Calculated properties

crystal & space group & system & method & remark & result \\
\hline
wurtzite Al0.75Sc0.25N with Gd on 2.08% of the cation sites & - & stress-free, one quasi-random Al35Sc12GdN48 cell, single domain & DFT-HSE06 & not checked against measurements & stiffness tensor element c$_{11}$ 324 GPa; stiffness tensor element c$_{12}$ 145 GPa; stiffness tensor element c$_{13}$ 129 GPa; stiffness tensor element c$_{33}$ 245 GPa; stiffness tensor element c$_{44}$ 103 GPa \\
AlN & - & complex formed by the nitrogen vacancy and a hydrogen interstitial (V$_{N}$–H$_{i}$), in its lowest form at each charge & DD-r²SCAN & not checked against measurements & lowest principal value of the force dipole tensor at defect charge q = 0 (positive when it dilates the crystal) 1.1 eV; middle principal value of the elastic dipole tensor P$_{ij}$ at q = 0 (positive = expands the crystal) 2.5 eV; highest principal component of the elastic dipole tensor, P$_{max}$ (charge state 0, positive for expansion of the host) 3.3 eV \\
amorphous oxide of In and Zn in the atomic ratio 1:3 & - & O atom (of a hydroxyl; neighbours Zn at 1.99 Å (which has 4 O), Zn at 2.01 Å (4 O), Zn at 2.02 Å (4 O); H at 0.995 Å; 1.0 Å from the defect) at interstitial H (charge +1; as a hydroxyl; nearest metals Zn at 2.5 Å, Zn at 2.5 Å, Zn at 2.5 Å, Zn at 2.6 Å and Zn at 2.7 Å) & LAK ΔSCF on r²SCAN geometries & a learned potential made the glass; without the cell's charged background, about 0.2 eV higher per unit of positive charge & O 1s core-level shift (CLS) from the mean O binding energy in the pristine film 1.81 eV \\
bixbyite In2O3 & Ia-3 & Ti on In's site, C2-symmetric In site, charge +1, no free-carrier scattering, 1e20 defects/cm³ & PBEsol (partly with r²SCAN force constants) + T-matrix and Boltzmann transport & the same calculation in r2SCAN missed its lab check on dopants that give free carriers & lattice thermal conductivity at 300 K with defect scattering from the mass difference only 12.4 W/(m K) \\
otherwise hydrogen-covered silicon (001)-(2×1) surface & - & reaction SiH2Cl2(g) → SiH2Cl* + Cl* (dissociative adsorption; SiH2Cl goes to the C atom and Cl to the Si atom) at the two atoms of one dimer (bare Si and bare C), 2.36 nm² cell & transition-state theory on HSE06-D3(BJ)//r²SCAN+rVV10 & r2SCAN+rVV10 missed its lab check on barriers & log10(rate/s⁻¹) per free site from the gas at 1 Torr, 600 °C 4.3; log10(rate/s⁻¹) per free site from the gas at 1 Torr, 800 °C 3.8; log10(rate/s⁻¹) per free site from the gas at 1 Torr, 1000 °C 3.6 \\
amorphous InGaZnO$_{4}$ with a low mass density of 5.24 g cm⁻³ & - & O atom (bonded to 1 In and 2 Ga; 3.35 Å from the defect) at interstitial H (charge -1; as H on metal; nearest metals Ga at 1.6 Å, In at 2.0 Å, Ga at 2.9 Å, Ga at 3.1 Å and Ga at 3.1 Å) & DFT-r2SCAN & such values missed their lab check; a learned potential made the glass; usually not the lowest form at this charge & C_Q(¹⁷O) 3.28 MHz; EFG asymmetry parameter η 0.38 \\
zinc-blende GaSb & F-43m & interstitial Ni & DFT-HSE06 & an unsure finite-size correction; a lower state may be missing; spin-orbit coupling matters here, and is left out; less sure for a partly filled d or f shell; this method missed its lab check & (+1/0) thermodynamic transition level above the valence band edge 0.29 eV; (+1/0) thermodynamic transition level below the conduction band edge 0.59 eV \\
S substituting for Co at the coincidence interface of Si-terminated CoSi2(111) with β-Si3N4(0001) & - & one solute atom per 0.49 nm², matched at 4:1 surface cells, rotated by 0°, Si3N4 strained by -1.2% and -1.2% & DFT-r2SCAN & not checked against measurements; an idealized interface, with no sites tried inside the Si3N4; the fracture surfaces are metastable & ΔE$_{FS}$ of a substitutional solute, bulk CoSi$_{2}$ site to CoSi$_{2}$ fracture surface (negative if bound) -1.80 eV \\
reaction Ru(EtCp)(dmpd)* → Ru(EtCp)* + dmpd* on Ru(0001) precovered with 1.3 dmpd per nm² & - & 1.59 nm² cell, dmpd: 2,4-dimethylpentadienyl & harmonic transition-state theory on optB88-vdW//rev-vdW-DF2 & the same calculation in rev-vdW-DF2 missed its lab check on clean surfaces' barriers; only an estimate, as no saddle converged; may be too fast, as any rise to the separated fragments isn't counted & 200 °C forward rate constant, log10(k/s⁻¹) 0.6; 300 °C forward rate constant, log10(k/s⁻¹) 2.5; 400 °C forward rate constant, log10(k/s⁻¹) 3.8 \\
bcc Mo(110) / fluorite PtAl2(110) junction & - & listed from the bottom up, matched at 14:4 surface cells, strained by up to 2.5%, each crystal's close-packed rows turned from the last one's by 14° & DFT-PBEsol & the same calculation in r2SCAN missed its lab check; an idealized interface & work of adhesion between the lower Mo and the upper PtAl$_{2}$ 3.58 J/m2 \\
amorphous In-Ga-Zn-O (In:Ga:Zn = 3:2:1) & - & O atom (bonded to 3 In and 1 Zn; 3.06 Å from the defect) at interstitial H (charge -1; as a hydroxyl; nearest metals Zn at 2.6 Å, Ga at 2.6 Å, In at 2.8 Å, Ga at 2.9 Å and Zn at 3.3 Å) & HSE06 on r²SCAN geometries & such values missed their lab check; a learned potential made the glass; metals trap two of the electrons, and in HSE06 such forms are almost never as stable as charge +1; includes a lasting rearrangement of the glass & C_Q(¹⁷O) 1.69 MHz \\
ZnO & - & complex formed by the zinc vacancy and a hydrogen interstitial (V$_{Zn}$–H$_{i}$), charge +1, spin 1, about Cs symmetry, nucleus: Zn with 4 O at 1.94 to 2.02 Å, 2.02 Å from the atom with the most spin, mean of 2 alike & DFT-HSE06 & the isotropic part lacks core polarization & ⁶⁷Zn HFC tensor eigenvalue of least magnitude -7.29 MHz; ⁶⁷Zn HFC tensor eigenvalue of intermediate magnitude -10.8 MHz; ⁶⁷Zn HFC tensor eigenvalue of greatest magnitude -10.9 MHz \\
β-Si$_{3}$N$_{4}$ & - & complex formed by boron at the silicon position and phosphorus at the silicon position (BSi–PSi), charge +1, spin 1/2, about C1 symmetry, nucleus: Si with 4 N at 1.72 to 1.77 Å, 3.25 Å from the atom with the most spin & DFT-HSE06 & - & net unpaired spin inside the atomic Voronoi polyhedron -0.001 electrons; s-orbital spin population in the atom's PAW sphere -0.001 electrons; atomic p spin population ρ$_{p}$ (PAW sphere) -0.001 electrons; N$_{d}$↑ − N$_{d}$↓ in the atom's PAW sphere 0.001 electrons \\
the aqueous cleavage of the Si-F bond of Si(OSiH3)3-F (a cluster model of fluorinated SiO2) by water & - & 3 further explicit waters, in pure water, associative path & PBE0-D3(BJ)/SMD//B3LYP-D4 & this method missed its lab check; the change with temperature is unreliable & log10 of the pseudo-first-order Eyring rate constant per bond in s⁻¹ at 80 °C in pure water 1.5; log10 of the pseudo-first-order Eyring rate constant per bond in s⁻¹ at 160 °C in pure water 1.7 \\
Pca2₁ HfO$_{2}$ with Al on 3.12% and Nb on 3.12% of the cation sites & - & stress-free, one quasi-random Hf30AlNbO64 cell & DFT-r2SCAN & not checked against measurements & mean electronic dielectric constant 4.73 \\
the gas-phase dissociative electron attachment e⁻ + CH2FCHF2 → CHF2 + CH2F⁻ & - & parent molecule: 1,1,2-trifluoroethane & CCSD(T)//ωB97X-D3(BJ) & not checked against measurements & thermodynamic energy threshold E$_{thr}$ at 0 K 3.82 eV \\
diamond (C) & - & carbon self-interstitial (C$_{i}$), in its lowest form at each charge & DFT-r2SCAN & the spin is unsure & (+1/0) thermodynamic transition level above the valence band edge 0.55 eV; pressure coefficient of the (+1/0) charge transition level with respect to the valence band edge 1 meV/GPa; pressure derivative of the (+1/0) level depth below the conduction-band minimum 4 meV/GPa \\
single Rh adatom at an A-type step on Rh(111) with 50% Ge in the edge row, at every other site & - & - & transition-state theory on RPBE with PBEsol's prefactor & the same calculation in r2SCAN+rVV10 missed its lab check on barriers; the adatom is metastable, as it's lower once it enters or rearranges the surface; the added element's arrangement is assumed & hopping rate per path along the step edge, at its foot, at 25 °C 18 s⁻¹; hopping rate per path along the step edge, at its foot, at 100 °C 3500 s⁻¹; hopping rate per path along the step edge, at its foot, at 250 °C 1.4e+06 s⁻¹; hopping rate per path along the step edge, at its foot, at 400 °C 3.8e+07 s⁻¹ \\
reaction AlH2(Cp)* → AlH2* + (Cp)* on Al/Ir-terminated IrAl(110) & - & - & harmonic transition-state theory on rev-vdW-DF2 & this method missed its lab check on barriers; the barrier may be far too high, as the path may not begin at the reactant's lowest pose & log10 of the probability of reaction per surface impingement from the gas at 300 °C 0.0 \\
step in which adsorbed H$_{2}$O and adsorbed F react to give adsorbed HF and adsorbed OH on Ir(211) & - & - & optB88-vdW//rev-vdW-DF2 & not checked against measurements & reaction energy for separately adsorbed reactants and products 0.13 eV \\
anatase TiO2 with 1 Zr for Ti in 8 formula units & - & (101) film at -2% biaxial strain, space group Cm, the ideal anatase cell's axes & r²SCAN+rVV10 & not checked against measurements & unit-cell edge length a 3.843 angstrom; cell parameter along the b axis 3.725 angstrom; lattice constant c 9.636 angstrom; V$_{f}$.u. 34.46 Å3; max. cell-angle deviation from 90° 2.6 degrees \\
OSG network (SiCOH) of composition Si$_{27}$C$_{18}$O$_{45}$H$_{54}$ with 1.5 silicon atoms per CH3 group & - & reaction Si-CH3 + HCl → Si-Cl + CH4 of one molecule with one Si-CH3 bond, at one 1.85 Å bond picked as typical, with the attacked Si bonded to 3 O and 1 C, and the leaving C to 3 H and 1 Si at angles of 108°, 112° and 113° to the bond, with the molecule beside it, before it reacts & r²SCAN+rVV10 & the glass is a bond-switching model & net Bader charge of the silicon atom under attack 3.15 e; Bader charge on the leaving C atom -0.82 e; Bader charge q of the Cl from the incoming molecule -0.41 e; partial charge (Bader) on the transferred H 0.38 e \\
the gas-phase reaction Hf(NMe2)(OMe)3 → Hf(NMe2)(OMe)2 + OMe & - & - & a collision-limit estimate on r²SCAN-D4//PBE0-D3(BJ) & not checked against measurements & log10 of the upper-bound first-order rate constant (s⁻¹) in the high-pressure limit at 200 °C -32.1; log10 of the upper-bound first-order rate constant (s⁻¹) in the high-pressure limit at 300 °C -23.1; log10 of the upper-bound first-order rate constant (s⁻¹) in the high-pressure limit at 400 °C -16.9 \\
Ag & Fm-3m & Si on Ag's site at the intrinsic stacking fault on (111) & RPBE on rescaled r²SCAN geometries (VASP) & not checked against measurements & E$_{seg}$ at the site nearest the fault plane, negative for binding -0.019 eV \\
rutile-phase TiO$_{2}$ containing 2 Al in place of Ti and 1 vacant O site per 16 formula units & - & lowest arrangement found, (110) film at +2% biaxial strain, space group Cm, the ideal rutile cell's axes a ≤ b & r²SCAN+rVV10 & this method missed its lab check; the rutile cell can't hold a distortion that may lower it; for one orientation of the dopants; the cell is polar, so this may be a frozen ferroelectric's response; r2SCAN+rVV10 missed a lab check of how strain shifts anatase's soft mode; undoped rutile TiO2 comes out much too soft & soft TO mode frequency for E ∥ a 48 cm⁻¹; soft-mode frequency (E ∥ b) 48 cm⁻¹; soft-mode frequency along the c axis 66 cm⁻¹; Δε$_{soft}$/ε$_{ion}$ along a 0.67; fraction of the b-axis ionic permittivity due to the soft mode 0.67; relative contribution of the soft mode to the lattice dielectric constant along c 0.56 \\
gas-phase dissociation TaMe4⁻ → TaMe3⁻ + CH3 & - & - & ωB97M-V//ωB97X-D3(BJ) & not checked against measurements; a ground state's spin is unsure & dissociation energy (T = 0 K) 3.03 eV \\
subsurface fluorine occupying an interstitial position in Si-terminated tetragonal WSi$_{2}$(112) & - & 1.2 F atoms/nm², most stable site 2.15 to 4.3 Å deep & BEEF-vdW on rescaled rev-vdW-DF2 geometries & the same calculation in rev-vdW-DF2 missed its lab check on pure metals; metastable, as a structure with a displaced host atom lies lower & energy of absorption per F atom from HF gas, releasing ½ H$_{2}$ gas (negative for exothermic uptake) 4.71 eV; energy with respect to surface-adsorbed F 6.53 eV \\
IrSi & Pnma, no. 62 & freestanding nanowire (growth direction [100], diameter 0.62 nm), 12 atoms per repeat, as Ir6Si6 & RPBE on rescaled r²SCAN geometries & functionals differ widely on its moments & DOS at E$_{F}$ 0.541 states/(eV atom) \\
CH$_{3}$CHCHC/CoSi$_{2}$(111) (Si-terminated) & - & - & r²SCAN+rVV10//rev-vdW-DF2 & the same calculation in rev-vdW-DF2 missed its lab check & E$_{f}$ (vs. CH$_{4}$(g), H$_{2}$(g)) 4.53 eV \\
vanadium on W's site in free-standing monolayer 2H-WTe2 & - & - & rev-vdW-DF2 & such values missed their lab check & (0/−1) thermodynamic transition level above the valence band edge 0.38 eV; (0/−1) thermodynamic transition level below the conduction band edge 0.72 eV; position of the 0/-1 defect transition level relative to E$_{vac}$ -4.52 eV \\
Y on W's site in free-standing monolayer 2H-WS2 & - & - & DFT-HSE06 & a lower bound, as the guest's own compounds aren't counted; not checked against measurements & W-rich formation energy for charge state q = 0, with yttrium supplied from its hcp metal 1.12 eV; S-rich formation energy for charge state q = 0, with yttrium supplied from its hcp metal -1.62 eV \\
reaction cyclo[C(CH2CH3)(SiH)CHCHCHCH]* → cyclo[C(CH2CH3)(Si)CHCHCHCH]* + H* on Ni/Si-terminated NiSi(010) (axes b < a < c) & - & - & RPBE//rev-vdW-DF2 & not checked against measurements & reaction energy for separately adsorbed reactants and products 0.02 eV \\